Computed values

When the second transition state in the aqueous oxidation of the Ge-Si bond of GeH(OH)2-SiH3 (a cluster model of SiGe) by H2SO5 (3 further explicit waters, etchant at 1 mol/L, its parts already together, multistep oxidation; at this point: Ge-Si breaks and H transfer) is calculated with ωB97M-V/SMD//B3LYP-D4, the Ge–Si(leaving group) Wiberg bond index is 0.78, the IAO charge on the central Ge atom is 0.87 e and the IAO partial charge of the leaving silicon atom is 0.69 e.
We ran PBEsol on rescaled r2SCAN geometries on the Mo-F complex (substitutional Mo and off-center substitutional F on two Ru sites) in elemental ruthenium (Ru) (No. 194) (96-site supercell, pair separation 3.43 Å, lattice-site separation 3.79 Å, 2 common host neighbors, F coordinated by 3 Ru) (remark: the same calculation in r2SCAN missed its lab check on indium's pairs in Cu and Ag; may include binding to the vacancy beside F; the interaction reaches far, so further shells and periodic images may matter) and found that its pair binding energy (positive when binding is favorable) is -0.028 eV.
We ran DFT-PBEsol on the band of the bend of NH bonded to two Si (the lower in wavenumber of 2 such; one mode per cell) at the reacting site after the step N-H* + N-Hf(NH2)3* → (N)2Hf(NH2)2* + NH3 (earlier: HfCl4 binds at N-H and loses Cl as HCl, then NH3 replaces the grafted group's Cl with NH2, releasing HCl (three times)) on β-Si3N4(0001) surface terminated with 6.0 NH2 and 6.0 NH per nm² (slab model with a cell area of 1.5 nm²) (remark: not checked against measurements; the product may have lower forms; less sure, as it couples to atoms that were held; rough, from few k-points) and found that its absolute IR intensity A per cell (E ∥ surface, both directions summed) is 130 km/mol.
When the reaction Ir(EtCp)(chd)* + O* → Ir(cyclo[CH2CHCHCHCHCH])(EtCp)* + OH* on Ir(111) precovered with 5.0 O per nm² (1.61 nm² cell, chd: 1,3-cyclohexadiene) is calculated with harmonic transition-state theory on r2SCAN+rVV10//rev-vdW-DF2 (remark: the same calculation in rev-vdW-DF2 missed its lab check on clean surfaces' barriers; an adsorbed state may be short-lived; may be too fast, as any rise to the separated fragments isn't counted), the base-10 logarithm of the per-site forward rate constant in s⁻¹ at 200 °C and unit coverages is 1.0, the base-10 logarithm of the per-site forward rate constant in s⁻¹ at 300 °C and unit coverages is 3.1 and the base-10 logarithm of the per-site forward rate constant in s⁻¹ at 400 °C and unit coverages is 4.6.
When an O atom (neighbours Zn at 2.02 Å (which has 4 O), In at 2.09 Å (6 O), In at 2.21 Å (6 O), In at 2.29 Å (6 O)) in a-InZnO (In:Zn = 5:1) (melt-quench model no. 6, without defects) is calculated with DFT-r2SCAN (remark: not checked against measurements; a learned potential made the glass), the initial-state O 1s core-level binding energy shift relative to the O average in the defect-free film is -0.47 eV.
When a Ga atom (with a share of the trapped electrons; neighbours O at 1.85, 1.96 and 2.06 Å; nearest metal Ga at 2.49 Å; 1.22 Å from the defect) at an O vacancy (charge 0; the missing O was bonded to 2 Ga and 2 Zn; nearest metals Ga at 1.2 Å, Ga at 1.6 Å, Zn at 2.4 Å, Zn at 2.4 Å and Zn at 3.4 Å) in a-GaZnO (Ga:Zn = 1:1) is calculated with HSE06 on r2SCAN geometries (remark: such values missed their lab check; a learned potential made the glass; the sign means little, as η is near 1), the ⁷¹Ga QCC (C_Q) is 24.7 MHz and the quadrupolar asymmetry parameter ηQ is 0.98.
We ran r2SCAN on HSE06 geometries on a Ti atom occupying a Zr lattice site neighboring a vacancy on the O sublattice in m-zirconium(IV) oxide (charge -1, spin 1/2, on the O site with 3 Zr at a mean 2.09 Å, about C1 symmetry, nucleus: O with 2 Zr at 2.03 to 2.12 Å and 1 Ti at 2.04 Å, 2.04 Å from the atom with the most spin) and found that its atomic spin population (Voronoi partitioning) is 0.009 electrons.
We ran DFT-HSE06 on substitutional Nb on the Sn site in freestanding 1T-SnS2 monolayer and found that its highest thermodynamically stable charge state is 1 e and its minimum stable charge state is -1 e.
We ran r2SCAN with semicore states on an O atom (bonded to 2 In and 1 Ga at 1.82 to 2.06 Å) in amorphous In-Ga oxide (In:Ga = 2:1) (defect-free, quenched sample 7) (remark: such values missed their lab check; a learned potential made the glass) and found that its oxygen-17 quadrupolar coupling C_Q is 4.80 MHz.
When H diffusion toward the bulk at the Si-terminated PtSi(011) surface (axis order b < a < c, weakest-bound atom of the adsorbed H layer, 10.1 nm⁻² or 8 per cell, with the others on the surface, most stable site (depth ≤ 2.37 Å) to most stable site (depth 2.37–4.73 Å)) is calculated with RPBE on rescaled rev-vdW-DF2 geometries (remark: not checked against measurements), the ZPE-uncorrected overall barrier is 0.39 eV.
We ran DFT-r2SCAN on a Re atom occupying a Si lattice site in zinc-blende SiGe (chemically ordered alloy, most stable configuration at every charge state) (remark: not checked against measurements) and found that its diagonal component of the isotropic elastic dipole tensor, P11 = P22 = P33 (charge state +1, EF at VBM, positive for lattice expansion) is 2.6 eV.
We ran rev-vdW-DF2//r2SCAN+rVV10 on the removal of one surface atom as WOF4(g) on half-monolayer (2×1)-O structure on W(110), with O in threefold-coordinated hollows, after adsorbing F at an areal density of 10.6 × 10¹⁴ cm⁻² (in-plane supercell area: 1.13 nm2) (remark: not checked against measurements; a rebuilt layer, which a real surface needn't reach; an upper bound) and found that its energy cost of removal at the easiest site found, with any ligands abstracted from the surface is 0.68 eV.
When a freestanding nanowire (growth direction [100], diameter 1.15 nm) of platinum dialuminide (PtAl2) (No. 225) (36 atoms per unit cell, composition Al24Pt12) is calculated with RPBE on rescaled r2SCAN geometries (remark: not checked against measurements; partly reconstructed from the ideal cut), the excess energy with respect to bulk at 0 K is 0.508 eV atom⁻¹ and the excess energy per unit nominal surface area at 0 K is 1.34 J m⁻².
When an O atom (neighbours Zn at 1.93 Å (which has 4 O), Zn at 1.97 Å (4 O), Zn at 2.01 Å (5 O), Zn at 2.01 Å (4 O)) in amorphous mixed oxide of indium, gallium and zinc in the atomic proportions 1:1:4 (defect-free, melt-quenched sample 5, broadened by 1 eV, energy scale aligned to the experimental peak of ZnO) is calculated with r2SCAN with a full core hole (remark: not checked against measurements; a learned potential made the glass), the maximum cross-section σ_max of the 1st of 3 O K-edge absorption peaks is 0.76 Mb, the oxygen K-edge photoabsorption cross section at peak 2 of 3 is 0.78 Mb and the O K-edge XANES intensity at the top of peak 3 of 3 (as a cross section) is 0.79 Mb.
When a Ga atom (with a share of the trapped electrons; neighbours O at 1.89, 1.92 and 1.98 Å; nearest metal Ga at 2.50 Å; 4.75 Å from the defect) at interstitial H (charge -1; as a hydroxyl; nearest metals Ga at 2.4 Å, Ga at 2.4 Å, Ga at 2.9 Å, Ga at 3.3 Å and Ga at 3.4 Å) in amorphous Ga2O3 is calculated with LAK ΔSCF on r2SCAN geometries (remark: not checked against measurements; a learned potential made the glass; metals trap two of the electrons; includes a lasting rearrangement of the glass; without the cell's charged background, about 0.2 eV higher per unit of positive charge), the Ga 2p binding energy relative to the average for gallium in the defect-free film is -0.60 eV.
When vacancy-mediated vanadium diffusion in zirconium disilicide (ZrSi2) (No. 63) (on Zr's site, paired with a Zr vacancy, axes c < a < b) is calculated with optB86b-vdW on r2SCAN geometries (remark: the same calculation in r2SCAN missed its lab check; an upper bound), the activation energy of diffusion at a fixed vacancy concentration is 4.22 eV.
We ran binary-encounter-Bethe (BEB) theory on G0W0 levels//ωB97X-D3(BJ) on gaseous AlCl2(NMe3) (name: dichloro(trimethylamine)aluminium) (remark: not checked against measurements) and found that its total EI cross section (8 eV) is 0.156 Å², its total EI cross section (10 eV) is 0.586 Å², its total EI cross section (12 eV) is 1.33 Å², its total EI cross section (15 eV) is 3.82 Å², its total EI cross section (20 eV) is 8.67 Å² and its total EI cross section (30 eV) is 15.4 Å².
We ran optB86b-vdW on r2SCAN geometries on vacancy-mediated Co diffusion in tantalum(III) nitride (TaN) (No. 189) (on the Ta sublattice, in a pair with one Ta vacancy) (remark: the same calculation in r2SCAN missed its lab check; may not be converged with the cell's size; a lower path may be missing) and found that its activation energy of diffusion at a fixed vacancy concentration is 3.62 eV.
When the etch step CH3Cl(g) → CH3 (on 1 As) + Cl (on 1 In) (CH3Cl breaking its C-Cl bond) on adsorbate-free InAs(110) (lateral cell size: 1.57 nm²) is calculated with rev-vdW-DF2//r2SCAN+rVV10 (remark: not checked against measurements), the E_act (adsorbed reactants → TS) is 0.53 eV, the saddle-point energy relative to the separated-reactant asymptote is 0.06 eV and the reverse barrier is 1.37 eV.
When the reaction O-H* + Zr(NEtMe)4 → O-Zr(NEtMe)3* + HNEtMe (first ligand exchange) on hydroxylated h-La2O3(0001) with 10.0 OH/nm² (1.20 nm² simulation cell) is calculated with HSE06-D3(BJ)//r2SCAN+rVV10 (remark: not checked against measurements), the reactant adsorption energy (negative if bound) is -2.20 eV, the reaction energy from separated reactants to separated products is -2.66 eV, the reaction energy for the lowest-energy site found, between separated reactants and separated products is -2.83 eV and the product-complex energy relative to the separated reactants (products adsorbed, not yet desorbed) is -2.45 eV.
We ran CCSD(T)//ωB97X-D3(BJ) on the gas-phase dissociative electron attachment e⁻ + CuCp(PH3) → Cu(PH3)⁻ (as loosely held pieces) + Cp (remark: not checked against measurements) and found that its thermochemical threshold at 0 K is 3.11 eV.
We ran r2SCAN+rVV10 on the band of the Al-N stretch of NH2 bonded to Al (mixed with the rock of NH2 bonded to Al; motion of the slab's own bonds; 4 modes per cell) at the reacting site before the step N-H* + Hf(NEtMe)4 → N-Hf(NEtMe)3* + HNEtMe on AlN(10-10), with one NH2 on each top Al and one H on each top N (0.9 nm² cell) and found that its harmonic frequency ω of the band's lowest-frequency mode is 711 1/cm, its highest harmonic frequency in the band is 749 1/cm, its harmonic vibrational wavenumber for light polarised along the surface normal is 741 1/cm and its harmonic vibrational frequency (E ∥ surface) is 724 1/cm.
We ran HISS on the H interstitial near the SiO2/4H-SiC(1-100) interface (5.6 Å into the 4H-SiC from interface 2, bonded to 1 C at charge +1, bonded to 4 Si at charge -1, Fermi level at the VBM of 4H-SiC, against H2 molecules) (remark: one site in one model; not checked against measurements) and found that its E_form(q = +1) is 0.37 eV, its E_form(q = 0) is 3.17 eV and its E_form(q = -1) is 4.62 eV.
We ran DD-PBE0 on HSE06 geometries on a Mg atom occupying a Hf lattice site neighboring a Zr atom occupying a Hf lattice site in monoclinic hafnium(IV) oxide (No. 14) (charge -1, spin 1/2, about C1 symmetry, nucleus: O with 2 Hf at 2.16 to 2.23 Å and 1 Mg at 2.17 Å, with the most spin) (remark: this charge is never the stable one) and found that its isotropic ¹⁷O hyperfine constant A_iso is -42.1 MHz, its anisotropic part b of the ¹⁷O hyperfine interaction (A∥ = a_iso + 2b) is -125 MHz, its ¹⁷O nuclear quadrupole coupling e²Qq/h is -14.8 MHz and its atomic spin population (Voronoi partitioning) is 0.854 electrons.